First-principles data

| crystal | space group | functional | net moment [μB per atom] |
|---|---|---|---|
| PdPbF6 | R-3, no. 148 | r²SCAN | 0.00 |
| KMg4As3 | P4/mmm | r²SCAN | 0.00 |